First-principles data

compound & method & interface energy [J/m²] \\
\hline
NiAs2/diamond(111) interface & r2SCAN meta-GGA & 3.49 \\